Relaxed structures from a DFT study of these cases:
- the reaction Cr(HCOO)* + HCOOH(g) → Cr(HCOO)2* + H* (on O) at a top Cr atom (originally bonded to 5 O) on bare Cr2O3(01-12)
- a top Cr atom (originally bonded to 5 O) carrying 1 HCOO (the surface has 1 H on its O atoms) on bare Cr2O3(01-12)
- a top Cr atom (originally bonded to 5 O) carrying 2 HCOO (the surface has 2 H on its O atoms) on bare Cr2O3(01-12)

They can include metastable forms and reference structures, such as a clean host or a free molecule. Learned potentials proposed many of the starting structures, and made any amorphous part.

A slab (C2Cr60H4O94), relaxed in r2SCAN+rVV10 with the first 40 atoms held:
160
Lattice="11.2224 0 0 0.7753 11.764 0 0 0 30" pbc="T T F"
O 6.699 0.381 6.001
O 8.781 2.297 6
O 2.366 2.734 6.001
O 4.447 4.649 6.001
O 9.254 5.087 6.001
O 11.336 7.002 6
O 4.92 7.439 6.001
O 7.002 9.354 6
O 11.809 9.793 6
O 2.668 11.708 6
Cr 8.528 0.431 6.454
Cr 0.94 1.505 6.454
Cr 4.194 2.784 6.455
Cr 7.828 3.858 6.454
Cr 11.083 5.137 6.454
Cr 3.494 6.21 6.454
Cr 6.749 7.489 6.454
Cr 10.383 8.564 6.454
Cr 2.415 9.842 6.454
Cr 6.048 10.916 6.454
O 10.481 0.625 7.013
O 4.371 0.895 7.015
O 6.147 2.977 7.014
O 11.26 3.249 7.014
O 1.813 5.33 7.013
O 6.926 5.601 7.015
O 8.702 7.683 7.013
O 2.592 7.954 7.014
O 4.368 10.035 7.013
O 9.481 10.307 7.014
Cr 6.224 1.165 7.738
Cr 9.699 2.325 7.737
Cr 1.89 3.519 7.738
Cr 5.364 4.678 7.737
Cr 8.779 5.871 7.738
Cr 1.031 7.031 7.737
Cr 4.445 8.223 7.737
Cr 7.92 9.383 7.737
Cr 11.334 10.577 7.737
Cr 3.585 11.736 7.737
O 8.145 1.102 8.205
O 1.712 1.549 8.205
O 3.81 3.456 8.206
O 8.601 3.903 8.207
O 10.7 5.81 8.207
O 4.265 6.254 8.203
O 6.367 8.159 8.206
O 11.154 8.608 8.208
O 2.031 10.513 8.207
O 6.821 10.96 8.206
O 5.558 1.512 9.571
O 10.351 1.953 9.571
O 1.227 3.871 9.575
O 6.023 4.308 9.569
O 8.122 6.214 9.579
O 1.675 6.674 9.586
O 3.78 8.574 9.568
O 8.576 9.013 9.574
O 10.672 10.919 9.58
O 4.237 11.37 9.57
Cr 8.817 0.724 10
Cr 1.026 1.915 10
Cr 4.491 3.082 10.004
Cr 7.919 4.266 10.008
Cr 11.371 5.435 10
Cr 3.581 6.621 9.998
Cr 7.047 7.776 10.004
Cr 10.469 8.964 10.002
Cr 2.711 10.137 10.003
Cr 6.136 11.323 10.003
O 1.121 0.085 10.694
O 2.901 2.171 10.69
O 8.013 2.432 10.689
O 9.795 4.515 10.695
O 3.682 4.792 10.694
O 5.457 6.868 10.687
O 10.569 7.145 10.708
O 1.121 9.226 10.704
O 6.238 9.494 10.685
O 8.01 11.574 10.692
Cr 3.002 0.344 11.375
Cr 6.422 1.524 11.381
Cr 9.885 2.688 11.375
Cr 2.105 3.872 11.389
Cr 5.564 5.039 11.379
Cr 8.99 6.221 11.411
Cr 1.209 7.408 11.405
Cr 4.66 8.581 11.383
Cr 8.096 9.744 11.382
Cr 11.539 10.934 11.382
O 4.892 0.294 11.809
O 9.684 0.729 11.805
O 0.564 2.648 11.797
O 5.352 3.088 11.809
O 7.459 4.994 11.821
O 1.013 5.449 11.811
O 3.117 7.353 11.788
O 7.907 7.794 11.811
O 10.006 9.699 11.816
O 3.582 10.158 11.804
O 2.319 0.714 13.171
O 7.085 1.142 13.18
O 9.186 3.04 13.166
O 2.763 3.516 13.199
O 4.896 5.399 13.171
O 9.664 5.86 13.211
O 5.333 8.223 13.173
O 7.406 10.115 13.174
O 0.967 10.539 13.207
O 0.542 7.741 13.259
Cr 8.994 1.075 13.629
Cr 1.233 2.299 13.628
Cr 11.574 5.773 13.579
Cr 3.825 6.982 13.59
Cr 7.221 8.144 13.648
Cr 10.626 9.313 13.607
Cr 2.917 10.525 13.623
Cr 4.671 3.439 13.657
Cr 8.124 4.64 13.66
Cr 6.299 11.684 13.656
O 10.87 1.352 14.312
O 0.399 3.979 14.295
O 2.225 6.067 14.288
O 2.996 8.693 14.259
O 4.751 1.627 14.382
O 6.545 3.697 14.374
O 7.316 6.328 14.379
O 9.095 8.425 14.359
O 4.732 10.779 14.379
O 9.866 11.018 14.367
Cr 3.07 0.76 14.939
Cr 6.706 1.817 14.934
Cr 9.959 3.087 14.911
Cr 5.634 5.428 14.945
Cr 8.153 10.147 14.935
Cr 11.8 11.324 14.901
Cr 2.313 4.219 15.011
Cr 1.553 7.759 14.998
Cr 4.869 8.883 15.039
Cr 9.128 6.564 15.114
O 4.665 6.976 15.336
O 8.548 1.845 15.37
O 2.083 2.313 15.381
O 4.188 4.221 15.377
O 9.022 4.627 15.415
O 6.753 8.914 15.386
O 11.566 9.319 15.446
O 2.381 11.306 15.361
O 7.219 11.716 15.389
O 11.199 6.435 15.594
H 10.97 9.078 16.171
C 11.526 5.691 16.65
O 1.264 4.933 16.692
O 8.825 7.182 16.839
O 2.256 7.88 16.826
H 7.992 7.672 16.871
O 4.144 9.156 16.866
C 3.169 8.566 17.38
H 10.85 5.823 17.501
H 3.078 8.65 18.473

A slab (C2Cr60H4O94), relaxed in r2SCAN+rVV10 with the first 40 atoms held:
160
Lattice="11.2224 0 0 0.7753 11.764 0 0 0 30" pbc="T T F"
O 6.699 0.381 6.001
O 8.781 2.297 6
O 2.366 2.734 6.001
O 4.447 4.649 6.001
O 9.254 5.087 6.001
O 11.336 7.002 6
O 4.92 7.439 6.001
O 7.002 9.354 6
O 11.809 9.793 6
O 2.668 11.708 6
Cr 8.528 0.431 6.454
Cr 0.94 1.505 6.454
Cr 4.194 2.784 6.455
Cr 7.828 3.858 6.454
Cr 11.083 5.137 6.454
Cr 3.494 6.21 6.454
Cr 6.749 7.489 6.454
Cr 10.383 8.564 6.454
Cr 2.415 9.842 6.454
Cr 6.048 10.916 6.454
O 10.481 0.625 7.013
O 4.371 0.895 7.015
O 6.147 2.977 7.014
O 11.26 3.249 7.014
O 1.813 5.33 7.013
O 6.926 5.601 7.015
O 8.702 7.683 7.013
O 2.592 7.954 7.014
O 4.368 10.035 7.013
O 9.481 10.307 7.014
Cr 6.224 1.165 7.738
Cr 9.699 2.325 7.737
Cr 1.89 3.519 7.738
Cr 5.364 4.678 7.737
Cr 8.779 5.871 7.738
Cr 1.031 7.031 7.737
Cr 4.445 8.223 7.737
Cr 7.92 9.383 7.737
Cr 11.334 10.577 7.737
Cr 3.585 11.736 7.737
O 8.145 1.102 8.208
O 1.711 1.549 8.209
O 3.809 3.457 8.206
O 8.6 3.901 8.205
O 10.7 5.805 8.204
O 4.266 6.256 8.208
O 6.366 8.161 8.207
O 11.155 8.611 8.205
O 2.032 10.515 8.206
O 6.821 10.96 8.207
O 5.558 1.513 9.573
O 10.355 1.958 9.574
O 1.231 3.863 9.581
O 6.015 4.311 9.575
O 8.112 6.218 9.572
O 1.692 6.655 9.557
O 3.79 8.574 9.581
O 8.577 9.016 9.573
O 10.669 10.926 9.579
O 4.24 11.376 9.578
Cr 8.824 0.73 10.004
Cr 1.03 1.919 10.011
Cr 4.482 3.082 10.001
Cr 7.916 4.266 9.998
Cr 11.383 5.432 10.003
Cr 3.575 6.619 10.004
Cr 7.045 7.785 10.002
Cr 10.475 8.968 10.003
Cr 2.71 10.139 9.996
Cr 6.139 11.322 10.003
O 1.128 0.085 10.698
O 2.901 2.168 10.7
O 8.016 2.439 10.692
O 9.789 4.518 10.687
O 3.678 4.793 10.7
O 5.459 6.873 10.699
O 10.556 7.136 10.658
O 1.125 9.234 10.684
O 6.245 9.497 10.699
O 8.015 11.578 10.694
Cr 2.998 0.349 11.382
Cr 6.428 1.529 11.372
Cr 9.898 2.696 11.377
Cr 2.093 3.883 11.411
Cr 5.548 5.044 11.38
Cr 8.992 6.23 11.38
Cr 1.188 7.402 11.382
Cr 4.665 8.575 11.393
Cr 8.127 9.748 11.379
Cr 11.537 10.93 11.38
O 4.898 0.298 11.809
O 9.693 0.739 11.813
O 0.564 2.65 11.823
O 5.345 3.087 11.803
O 7.449 4.997 11.802
O 1.011 5.45 11.815
O 3.114 7.372 11.811
O 7.916 7.798 11.807
O 10.026 9.686 11.829
O 3.59 10.154 11.799
O 11.723 7.753 13.094
O 2.306 0.695 13.205
O 7.103 1.154 13.174
O 9.211 3.057 13.174
O 2.756 3.476 13.206
O 4.846 5.408 13.177
O 9.66 5.858 13.182
O 5.322 8.21 13.219
O 7.436 10.113 13.175
O 0.999 10.553 13.184
Cr 9.023 1.096 13.64
Cr 4.647 3.421 13.627
Cr 8.114 4.623 13.612
Cr 3.7 6.981 13.61
Cr 7.243 8.15 13.632
Cr 10.74 9.256 13.642
Cr 2.92 10.503 13.582
Cr 6.341 11.689 13.629
Cr 1.225 2.317 13.678
Cr 0.431 5.905 13.672
O 2.271 5.955 14.233
O 6.545 3.689 14.32
O 7.282 6.324 14.328
O 4.775 10.767 14.326
O 9.878 11.035 14.345
O 10.872 1.367 14.37
O 4.747 1.608 14.361
O 0.432 4.014 14.398
O 9.118 8.411 14.372
O 3.029 8.725 14.381
Cr 3.112 0.743 14.94
Cr 6.72 1.81 14.932
Cr 9.985 3.127 14.926
Cr 5.668 5.345 14.897
Cr 9.175 6.514 14.897
Cr 8.215 10.149 14.922
Cr 11.736 11.258 14.899
Cr 2.37 4.238 15.045
Cr 4.963 8.956 14.979
O 8.543 1.877 15.376
O 2.133 2.251 15.414
O 4.256 4.182 15.386
O 8.981 4.662 15.378
O 4.677 6.965 15.447
O 6.805 8.915 15.385
O 2.392 11.11 15.421
O 7.247 11.711 15.377
O 10.999 6.613 15.453
H 11.277 7.548 15.511
O 11.63 9.392 15.478
H 3.901 6.855 16.049
Cr 2.202 9.206 16.052
O 2.336 7.276 16.692
O 1.877 5.081 16.83
O 4.151 9.409 16.85
C 1.673 6.274 17.128
H 0.898 6.48 17.878
C 3.616 9.823 17.938
O 2.376 9.876 18.039
H 4.271 10.121 18.764

A slab (C2Cr60H4O94), relaxed in r2SCAN+rVV10 with the first 40 atoms held:
160
Lattice="11.2224 0 0 0.7753 11.764 0 0 0 30" pbc="T T F"
O 6.699 0.381 6.001
O 8.781 2.297 6
O 2.366 2.734 6.001
O 4.447 4.649 6.001
O 9.254 5.087 6.001
O 11.336 7.002 6
O 4.92 7.439 6.001
O 7.002 9.354 6
O 11.809 9.793 6
O 2.668 11.708 6
Cr 8.528 0.431 6.454
Cr 0.94 1.505 6.454
Cr 4.194 2.784 6.455
Cr 7.828 3.858 6.454
Cr 11.083 5.137 6.454
Cr 3.494 6.21 6.454
Cr 6.749 7.489 6.454
Cr 10.383 8.564 6.454
Cr 2.415 9.842 6.454
Cr 6.048 10.916 6.454
O 10.481 0.625 7.013
O 4.371 0.895 7.015
O 6.147 2.977 7.014
O 11.26 3.249 7.014
O 1.813 5.33 7.013
O 6.926 5.601 7.015
O 8.702 7.683 7.013
O 2.592 7.954 7.014
O 4.368 10.035 7.013
O 9.481 10.307 7.014
Cr 6.224 1.165 7.738
Cr 9.699 2.325 7.737
Cr 1.89 3.519 7.738
Cr 5.364 4.678 7.737
Cr 8.779 5.871 7.738
Cr 1.031 7.031 7.737
Cr 4.445 8.223 7.737
Cr 7.92 9.383 7.737
Cr 11.334 10.577 7.737
Cr 3.585 11.736 7.737
O 8.145 1.103 8.207
O 1.711 1.55 8.209
O 3.81 3.457 8.206
O 8.6 3.901 8.205
O 10.7 5.804 8.205
O 4.265 6.255 8.209
O 6.366 8.16 8.207
O 11.155 8.611 8.205
O 2.031 10.515 8.205
O 6.82 10.96 8.207
O 5.558 1.515 9.572
O 10.355 1.959 9.573
O 1.234 3.866 9.584
O 6.015 4.312 9.577
O 8.114 6.218 9.573
O 1.692 6.656 9.559
O 3.788 8.574 9.58
O 8.578 9.014 9.572
O 10.667 10.925 9.576
O 4.239 11.38 9.577
Cr 8.823 0.731 10.003
Cr 1.031 1.922 10.012
Cr 4.482 3.083 10.003
Cr 7.916 4.266 9.999
Cr 11.385 5.432 10.004
Cr 3.575 6.618 10.004
Cr 7.046 7.783 10.001
Cr 10.476 8.966 10.001
Cr 2.711 10.143 9.994
Cr 6.137 11.325 10.001
O 1.126 0.087 10.697
O 2.901 2.173 10.702
O 8.018 2.44 10.691
O 9.791 4.519 10.688
O 3.679 4.794 10.703
O 5.459 6.87 10.697
O 10.559 7.136 10.661
O 1.125 9.235 10.684
O 6.245 9.497 10.696
O 8.014 11.579 10.693
Cr 2.993 0.359 11.391
Cr 6.428 1.532 11.371
Cr 9.902 2.696 11.377
Cr 2.093 3.882 11.418
Cr 5.548 5.043 11.383
Cr 8.994 6.228 11.38
Cr 1.191 7.402 11.384
Cr 4.668 8.572 11.387
Cr 8.125 9.747 11.375
Cr 11.536 10.933 11.372
O 4.899 0.304 11.804
O 9.692 0.74 11.81
O 0.567 2.649 11.823
O 5.344 3.087 11.807
O 7.451 4.996 11.804
O 1.013 5.452 11.821
O 3.117 7.369 11.817
O 7.918 7.796 11.807
O 10.026 9.684 11.828
O 3.591 10.154 11.793
O 11.729 7.753 13.1
O 2.326 0.707 13.217
O 7.102 1.161 13.174
O 9.212 3.058 13.173
O 2.761 3.48 13.217
O 4.846 5.401 13.184
O 9.663 5.854 13.184
O 5.329 8.185 13.205
O 7.432 10.109 13.166
O 0.994 10.554 13.175
Cr 9.017 1.102 13.635
Cr 4.647 3.404 13.64
Cr 8.114 4.62 13.615
Cr 3.708 6.964 13.612
Cr 7.244 8.146 13.63
Cr 10.733 9.252 13.626
Cr 2.921 10.537 13.556
Cr 6.341 11.696 13.62
Cr 1.249 2.302 13.689
Cr 0.435 5.898 13.678
O 6.547 3.688 14.328
O 2.273 5.959 14.252
O 7.283 6.323 14.332
O 4.773 10.756 14.273
O 9.869 11.031 14.329
O 10.87 1.368 14.36
O 4.755 1.594 14.381
O 0.438 4.014 14.41
O 9.122 8.407 14.369
O 3.05 8.742 14.381
Cr 6.713 1.803 14.937
Cr 9.99 3.126 14.925
Cr 5.669 5.34 14.904
Cr 9.177 6.509 14.897
Cr 4.97 8.97 14.946
Cr 8.214 10.147 14.909
Cr 11.716 11.275 14.872
Cr 3.144 0.681 15.053
Cr 2.376 4.231 15.061
O 8.547 1.874 15.374
O 2.129 2.24 15.412
O 4.262 4.178 15.395
O 8.985 4.66 15.38
O 6.804 8.922 15.385
O 2.35 11.114 15.408
O 7.258 11.7 15.368
O 11 6.609 15.461
O 4.679 6.974 15.453
H 11.278 7.543 15.513
O 11.65 9.391 15.484
Cr 2.211 9.233 15.976
H 3.927 6.867 16.077
O 1.922 5.149 16.841
O 2.315 7.37 16.762
O 4.186 9.616 16.779
O 3.806 0.095 16.879
C 1.679 6.325 17.156
C 4.621 10.709 17.328
H 0.888 6.493 17.9
H 5.073 10.571 18.32

A slab (C2Cr60H4O94), relaxed in r2SCAN+rVV10 with the first 40 atoms held:
160
Lattice="11.2224 0 0 0.7753 11.764 0 0 0 30" pbc="T T F"
O 6.699 0.381 6.001
O 8.781 2.297 6
O 2.366 2.734 6.001
O 4.447 4.649 6.001
O 9.254 5.087 6.001
O 11.336 7.002 6
O 4.92 7.439 6.001
O 7.002 9.354 6
O 11.809 9.793 6
O 2.668 11.708 6
Cr 8.528 0.431 6.454
Cr 0.94 1.505 6.454
Cr 4.194 2.784 6.455
Cr 7.828 3.858 6.454
Cr 11.083 5.137 6.454
Cr 3.494 6.21 6.454
Cr 6.749 7.489 6.454
Cr 10.383 8.564 6.454
Cr 2.415 9.842 6.454
Cr 6.048 10.916 6.454
O 10.481 0.625 7.013
O 4.371 0.895 7.015
O 6.147 2.977 7.014
O 11.26 3.249 7.014
O 1.813 5.33 7.013
O 6.926 5.601 7.015
O 8.702 7.683 7.013
O 2.592 7.954 7.014
O 4.368 10.035 7.013
O 9.481 10.307 7.014
Cr 6.224 1.165 7.738
Cr 9.699 2.325 7.737
Cr 1.89 3.519 7.738
Cr 5.364 4.678 7.737
Cr 8.779 5.871 7.738
Cr 1.031 7.031 7.737
Cr 4.445 8.223 7.737
Cr 7.92 9.383 7.737
Cr 11.334 10.577 7.737
Cr 3.585 11.736 7.737
O 8.146 1.101 8.208
O 1.711 1.549 8.208
O 3.809 3.456 8.205
O 8.601 3.901 8.205
O 10.699 5.81 8.205
O 4.265 6.255 8.205
O 6.366 8.162 8.206
O 11.154 8.61 8.21
O 2.031 10.513 8.207
O 6.821 10.96 8.206
O 5.558 1.511 9.572
O 10.353 1.957 9.575
O 1.228 3.867 9.575
O 6.02 4.306 9.567
O 8.11 6.217 9.569
O 1.68 6.67 9.579
O 3.782 8.575 9.572
O 8.579 9.016 9.576
O 10.677 10.921 9.587
O 4.237 11.371 9.576
Cr 8.824 0.726 10.005
Cr 1.029 1.919 10.007
Cr 4.486 3.08 10.001
Cr 7.915 4.26 9.999
Cr 11.378 5.433 10
Cr 3.58 6.62 10.001
Cr 7.043 7.784 10.001
Cr 10.478 8.968 10.003
Cr 2.711 10.137 10.005
Cr 6.136 11.325 10.001
O 1.125 0.086 10.696
O 2.902 2.167 10.696
O 8.015 2.435 10.691
O 9.789 4.519 10.687
O 3.679 4.791 10.691
O 5.458 6.873 10.687
O 10.566 7.147 10.696
O 1.123 9.229 10.705
O 6.239 9.497 10.69
O 8.013 11.576 10.692
Cr 2.997 0.342 11.386
Cr 6.426 1.525 11.378
Cr 9.89 2.694 11.382
Cr 2.101 3.876 11.399
Cr 5.553 5.043 11.372
Cr 8.975 6.23 11.37
Cr 1.213 7.402 11.401
Cr 4.656 8.581 11.388
Cr 8.099 9.748 11.379
Cr 11.554 10.94 11.394
O 4.895 0.295 11.806
O 9.692 0.736 11.814
O 0.563 2.651 11.813
O 5.353 3.09 11.798
O 7.45 4.997 11.8
O 1.013 5.445 11.8
O 3.12 7.356 11.8
O 7.909 7.8 11.811
O 10.012 9.706 11.83
O 3.574 10.15 11.811
O 2.307 0.697 13.187
O 7.1 1.145 13.176
O 9.197 3.046 13.179
O 2.755 3.514 13.203
O 4.881 5.411 13.162
O 9.647 5.849 13.161
O 0.538 7.773 13.215
O 5.33 8.219 13.184
O 7.42 10.118 13.174
O 0.972 10.57 13.228
Cr 9.014 1.083 13.647
Cr 4.668 3.445 13.636
Cr 8.09 4.625 13.636
Cr 11.559 5.782 13.618
Cr 3.801 6.995 13.62
Cr 10.638 9.328 13.589
Cr 2.909 10.489 13.638
Cr 6.312 11.689 13.641
Cr 1.24 2.311 13.657
Cr 7.223 8.15 13.653
O 2.216 6.031 14.266
O 2.964 8.663 14.343
O 10.875 1.367 14.357
O 4.759 1.63 14.356
O 6.542 3.7 14.352
O 0.419 3.982 14.367
O 7.322 6.336 14.359
O 9.117 8.428 14.384
O 4.749 10.773 14.356
O 9.895 11.01 14.377
Cr 3.099 0.765 14.927
Cr 6.71 1.826 14.925
Cr 9.969 3.111 14.936
Cr 5.642 5.445 14.92
Cr 9.26 6.517 14.905
Cr 8.161 10.167 14.936
Cr 1.418 7.603 15.02
Cr 4.886 8.896 15.009
Cr 11.804 11.344 14.975
Cr 2.361 4.227 15.056
O 8.541 1.867 15.376
O 2.124 2.3 15.396
O 4.235 4.213 15.36
O 9.002 4.662 15.374
O 11.087 6.521 15.379
O 4.673 6.991 15.373
O 6.768 8.93 15.383
O 2.439 11.26 15.411
O 7.221 11.725 15.384
O 11.676 9.312 15.622
H 3.34 10.133 16.464
O 4.011 9.472 16.785
C 11.331 9.725 16.815
O 2.06 4.993 16.889
O 2.083 7.268 16.858
O 11.19 10.931 17.006
H 3.492 8.692 17.055
C 2.156 6.118 17.408
H 11.2 8.968 17.595
H 2.319 6.143 18.496

A slab (C2Cr60H4O94), relaxed in r2SCAN+rVV10 with the first 40 atoms held:
160
Lattice="11.2224 0 0 0.7753 11.764 0 0 0 30" pbc="T T F"
O 6.699 0.381 6.001
O 8.781 2.297 6
O 2.366 2.734 6.001
O 4.447 4.649 6.001
O 9.254 5.087 6.001
O 11.336 7.002 6
O 4.92 7.439 6.001
O 7.002 9.354 6
O 11.809 9.793 6
O 2.668 11.708 6
Cr 8.528 0.431 6.454
Cr 0.94 1.505 6.454
Cr 4.194 2.784 6.455
Cr 7.828 3.858 6.454
Cr 11.083 5.137 6.454
Cr 3.494 6.21 6.454
Cr 6.749 7.489 6.454
Cr 10.383 8.564 6.454
Cr 2.415 9.842 6.454
Cr 6.048 10.916 6.454
O 10.481 0.625 7.013
O 4.371 0.895 7.015
O 6.147 2.977 7.014
O 11.26 3.249 7.014
O 1.813 5.33 7.013
O 6.926 5.601 7.015
O 8.702 7.683 7.013
O 2.592 7.954 7.014
O 4.368 10.035 7.013
O 9.481 10.307 7.014
Cr 6.224 1.165 7.738
Cr 9.699 2.325 7.737
Cr 1.89 3.519 7.738
Cr 5.364 4.678 7.737
Cr 8.779 5.871 7.738
Cr 1.031 7.031 7.737
Cr 4.445 8.223 7.737
Cr 7.92 9.383 7.737
Cr 11.334 10.577 7.737
Cr 3.585 11.736 7.737
O 8.146 1.101 8.208
O 1.711 1.549 8.208
O 3.809 3.456 8.205
O 8.601 3.901 8.205
O 10.699 5.81 8.205
O 4.266 6.255 8.205
O 6.366 8.162 8.206
O 11.153 8.61 8.21
O 2.031 10.512 8.207
O 6.821 10.96 8.206
O 5.559 1.512 9.572
O 10.353 1.957 9.575
O 1.229 3.867 9.575
O 6.019 4.306 9.566
O 8.111 6.218 9.568
O 1.681 6.67 9.578
O 3.783 8.575 9.572
O 8.579 9.016 9.576
O 10.678 10.922 9.586
O 4.237 11.37 9.575
Cr 8.825 0.726 10.005
Cr 1.029 1.919 10.007
Cr 4.486 3.08 10.001
Cr 7.915 4.261 9.999
Cr 11.379 5.433 10.001
Cr 3.58 6.621 10.001
Cr 7.043 7.784 10.002
Cr 10.478 8.967 10.003
Cr 2.712 10.137 10.004
Cr 6.136 11.325 10.001
O 1.126 0.086 10.697
O 2.902 2.166 10.697
O 8.016 2.435 10.692
O 9.789 4.519 10.688
O 3.68 4.792 10.692
O 5.458 6.873 10.687
O 10.567 7.146 10.696
O 1.124 9.228 10.705
O 6.241 9.498 10.691
O 8.012 11.575 10.692
Cr 2.998 0.342 11.386
Cr 6.427 1.525 11.378
Cr 9.892 2.693 11.381
Cr 2.102 3.876 11.398
Cr 5.555 5.043 11.372
Cr 8.976 6.229 11.37
Cr 1.215 7.401 11.4
Cr 4.657 8.58 11.387
Cr 8.101 9.747 11.379
Cr 11.554 10.939 11.394
O 4.896 0.295 11.807
O 9.692 0.735 11.815
O 0.564 2.65 11.814
O 5.354 3.089 11.798
O 7.451 4.997 11.801
O 1.013 5.444 11.801
O 3.121 7.356 11.8
O 7.91 7.798 11.812
O 10.013 9.706 11.83
O 3.575 10.15 11.811
O 2.308 0.696 13.187
O 7.102 1.145 13.176
O 9.199 3.045 13.179
O 2.757 3.513 13.203
O 4.883 5.41 13.162
O 9.649 5.849 13.161
O 0.54 7.772 13.215
O 5.332 8.219 13.184
O 7.421 10.117 13.174
O 0.973 10.57 13.228
Cr 9.015 1.082 13.647
Cr 4.669 3.445 13.636
Cr 8.093 4.624 13.634
Cr 11.561 5.781 13.618
Cr 3.803 6.995 13.619
Cr 10.64 9.327 13.587
Cr 2.91 10.488 13.638
Cr 6.314 11.689 13.641
Cr 1.241 2.31 13.657
Cr 7.225 8.149 13.653
O 2.218 6.031 14.266
O 2.965 8.662 14.343
O 10.876 1.367 14.357
O 4.76 1.63 14.356
O 6.543 3.702 14.352
O 0.419 3.981 14.368
O 7.323 6.335 14.36
O 9.119 8.431 14.383
O 4.75 10.772 14.355
O 9.897 11.009 14.376
Cr 3.101 0.764 14.927
Cr 6.711 1.826 14.924
Cr 9.971 3.111 14.936
Cr 5.642 5.445 14.921
Cr 9.26 6.517 14.905
Cr 8.161 10.167 14.937
Cr 1.419 7.602 15.021
Cr 4.887 8.897 15.009
Cr 11.806 11.344 14.975
Cr 2.362 4.227 15.055
O 8.542 1.867 15.375
O 2.126 2.3 15.396
O 4.237 4.212 15.36
O 9.004 4.661 15.373
O 11.087 6.523 15.379
O 4.675 6.991 15.373
O 6.77 8.93 15.383
O 2.441 11.26 15.411
O 7.223 11.725 15.384
O 11.679 9.312 15.623
H 3.341 10.135 16.462
O 4.012 9.474 16.784
C 11.336 9.727 16.816
O 2.062 4.992 16.889
O 2.084 7.267 16.859
O 11.195 10.933 17.005
H 3.493 8.695 17.056
C 2.158 6.117 17.408
H 11.208 8.971 17.598
H 2.321 6.142 18.496

A slab (C2Cr60H4O94), relaxed in r2SCAN+rVV10 with the first 40 atoms held:
160
Lattice="11.2224 0 0 0.7753 11.764 0 0 0 30" pbc="T T F"
O 6.699 0.381 6.001
O 8.781 2.297 6
O 2.366 2.734 6.001
O 4.447 4.649 6.001
O 9.254 5.087 6.001
O 11.336 7.002 6
O 4.92 7.439 6.001
O 7.002 9.354 6
O 11.809 9.793 6
O 2.668 11.708 6
Cr 8.528 0.431 6.454
Cr 0.94 1.505 6.454
Cr 4.194 2.784 6.455
Cr 7.828 3.858 6.454
Cr 11.083 5.137 6.454
Cr 3.494 6.21 6.454
Cr 6.749 7.489 6.454
Cr 10.383 8.564 6.454
Cr 2.415 9.842 6.454
Cr 6.048 10.916 6.454
O 10.481 0.625 7.013
O 4.371 0.895 7.015
O 6.147 2.977 7.014
O 11.26 3.249 7.014
O 1.813 5.33 7.013
O 6.926 5.601 7.015
O 8.702 7.683 7.013
O 2.592 7.954 7.014
O 4.368 10.035 7.013
O 9.481 10.307 7.014
Cr 6.224 1.165 7.738
Cr 9.699 2.325 7.737
Cr 1.89 3.519 7.738
Cr 5.364 4.678 7.737
Cr 8.779 5.871 7.738
Cr 1.031 7.031 7.737
Cr 4.445 8.223 7.737
Cr 7.92 9.383 7.737
Cr 11.334 10.577 7.737
Cr 3.585 11.736 7.737
O 8.144 1.103 8.206
O 1.712 1.549 8.205
O 3.812 3.456 8.208
O 8.598 3.903 8.208
O 10.699 5.807 8.203
O 4.266 6.257 8.21
O 6.366 8.16 8.208
O 11.155 8.61 8.202
O 2.033 10.513 8.207
O 6.819 10.959 8.209
O 5.558 1.511 9.573
O 10.354 1.958 9.569
O 1.228 3.862 9.57
O 6.016 4.314 9.581
O 8.112 6.222 9.576
O 1.696 6.658 9.553
O 3.791 8.568 9.588
O 8.565 9.018 9.579
O 10.666 10.928 9.571
O 4.242 11.367 9.574
Cr 8.824 0.731 10.001
Cr 1.029 1.91 10.001
Cr 4.486 3.08 10.002
Cr 7.917 4.274 10.006
Cr 11.387 5.438 9.998
Cr 3.578 6.619 10.01
Cr 7.036 7.782 10.004
Cr 10.469 8.969 9.996
Cr 2.712 10.132 10.003
Cr 6.135 11.319 10.005
O 1.127 0.082 10.69
O 2.903 2.161 10.689
O 8.015 2.442 10.69
O 9.793 4.525 10.688
O 3.684 4.789 10.694
O 5.457 6.871 10.709
O 10.561 7.138 10.662
O 1.118 9.233 10.68
O 6.235 9.495 10.708
O 8.013 11.578 10.694
Cr 2.997 0.334 11.382
Cr 6.429 1.528 11.372
Cr 9.895 2.702 11.371
Cr 2.094 3.879 11.372
Cr 5.552 5.046 11.39
Cr 8.999 6.227 11.396
Cr 1.196 7.407 11.381
Cr 4.655 8.572 11.415
Cr 8.11 9.752 11.381
Cr 11.538 10.932 11.375
O 4.9 0.296 11.814
O 9.697 0.746 11.802
O 0.565 2.649 11.804
O 5.353 3.088 11.813
O 7.452 5.007 11.82
O 1.038 5.448 11.798
O 3.112 7.358 11.831
O 7.902 7.797 11.817
O 10.01 9.695 11.799
O 3.576 10.144 11.815
O 0.512 7.756 13.098
O 2.306 0.695 13.176
O 7.107 1.157 13.169
O 9.219 3.078 13.168
O 2.78 3.488 13.164
O 4.844 5.411 13.195
O 9.657 5.876 13.197
O 5.306 8.212 13.249
O 7.418 10.096 13.203
O 1.001 10.541 13.172
Cr 9.033 1.117 13.622
Cr 1.219 2.286 13.64
Cr 4.681 3.421 13.635
Cr 8.147 4.665 13.645
Cr 0.41 5.887 13.636
Cr 3.695 7.011 13.648
Cr 7.242 8.126 13.607
Cr 10.714 9.268 13.608
Cr 2.901 10.467 13.644
Cr 6.334 11.697 13.638
O 10.88 1.359 14.349
O 6.556 3.709 14.338
O 9.09 8.421 14.319
O 4.77 10.776 14.345
O 9.892 11.058 14.294
O 4.775 1.617 14.376
O 0.453 4.001 14.356
O 2.235 6.049 14.445
O 7.299 6.351 14.396
O 2.991 8.683 14.402
Cr 3.075 0.739 14.927
Cr 6.736 1.818 14.926
Cr 9.997 3.127 14.917
Cr 2.387 4.176 14.901
Cr 5.678 5.355 14.903
Cr 8.314 10.199 14.883
Cr 11.828 11.246 14.903
Cr 9.258 6.563 15.034
Cr 4.799 8.976 15.022
O 11.098 6.522 15.347
O 8.562 1.885 15.369
O 2.129 2.298 15.378
O 4.234 4.205 15.399
O 9.016 4.659 15.395
O 11.47 9.404 15.415
O 2.415 11.281 15.381
O 7.302 11.711 15.366
O 4.701 6.99 15.507
O 6.786 8.933 15.459
Cr 1.055 7.82 15.901
H 3.999 6.897 16.174
H 7.029 8.331 16.176
O 9.045 7.287 16.902
O 4.345 9.567 16.863
O 2.681 8.098 17.13
C 3.317 9.142 17.442
O 11.175 7.819 17.55
C 9.942 7.637 17.719
H 2.968 9.72 18.31
H 9.593 7.818 18.748
